Calculations on RhPd2PtSn2 (Pmc21) with DFT (r2SCAN) yield a Re ε_r at 633 nm wavelength of -4.4 and an absorptive part ε_2 of the complex permittivity for 633 nm light of 19.

Calculations on Ag2Ca (Fd-3m, cubic) with DFT (r2SCAN) yield a Re ε_r at 633 nm wavelength of -12 and an absorptive part ε_2 of the complex permittivity for 633 nm light of 3.8.

With r2SCAN+rVV10, we obtain for Ni2La2I (P-6m2, hexagonal) a Re ε_r at 633 nm wavelength of 2.4 and an absorptive part ε_2 of the complex permittivity for 633 nm light of 11.

Calculations on Zr2Hf3MgN6 (C2/m, monoclinic) with DFT (r2SCAN) yield a Re ε_r at 633 nm wavelength of -11 and an absorptive part ε_2 of the complex permittivity for 633 nm light of 6.8.

With DFT (r2SCAN), we obtain for Zn2Rh7Ba3 (R-3m, rhombohedral) a Re ε_r at 633 nm wavelength of -5.5 and an absorptive part ε_2 of the complex permittivity for 633 nm light of 22.

Calculations on RhTi6As2 (P-62m, hexagonal) with DFT (r2SCAN) yield a Re ε_r at 633 nm wavelength of -3.4 and an absorptive part ε_2 of the complex permittivity for 633 nm light of 25.

With DFT (r2SCAN), we obtain for CoErGe2 (Cmcm, orthorhombic) a Re ε_r at 633 nm wavelength of 2.2 and an absorptive part ε_2 of the complex permittivity for 633 nm light of 11.

With DFT (r2SCAN), we obtain for Ga2Nb3TiN2 (P3m1, trigonal) a Re ε_r at 633 nm wavelength of 8.9 and an absorptive part ε_2 of the complex permittivity for 633 nm light of 27.